compound  symmetry  system  functional  remark  mean density of states in a window of roughly ±0.2 eV centred on EF [states/eV per atom]
Mg2Zn  -  thin film exposing the (001) face, ~10 Å thick ({0001} of the parent hexagonal lattice), outermost Mg replaced by In  DFT (LDA)  doubtful  0.415
In  Im-3m, no. 229  (111) surface plane, film thickness 4.3 Å  DFT-r2SCAN  doubtful  0.256